## Cd10SeSTe8 (space group Pm)
Stillinger-Weber (force field) results
bulk elastic modulus: 45 GPa

## MoSSe (space group Cm), neutral selenium vacancy (site 2 of 3), pure-element reservoirs, 27-atom supercell
PET-OMat-S+D3(BJ) (machine-learned potential) results
formation enthalpy: 2.99 eV